r2SCAN+rVV10 run on Lu₃TeSe₂H₃ (R32) finished: mean electron effective mass = 0.24 m_e